Simulation summary

[r2SCAN] Li6BeSiH4 (I4/mmm, tetragonal): calculated density = 1.17 g/cc, signed distance to the hull of all other phases (positive above) = 123 meV per atom, E_coh per atom = 2.54 eV/atom, total DOS at the Fermi energy = 0.02 per eV per atom
[r²SCAN+U] CoO2 (I41/amd, tetragonal): calculated density = 4.92 g/cc, signed distance to the hull of all other phases (positive above) = 227 meV per atom
[r²SCAN+U] CoTi2O4 (C2/m): volume per atom = 11.2 Å³ per atom
[r2SCAN] V5IrSi2 (C2): volume per atom = 12.8 Å³ per atom
[r2SCAN] Sc2Fe17 (R-3m, rhombohedral): net spin moment = 2.25 μB per atom
[r2SCAN] ScNiGa (P-62m, hexagonal): bulk modulus B0 = 121 GPa
[r²SCAN+rVV10] CsNaBa2I4 (P21/c, monoclinic): ΔEf = -1.59 eV/atom
[r²SCAN+rVV10] PaSbTe (I4/mmm, tetragonal), no spin: bulk modulus B0 = 80 GPa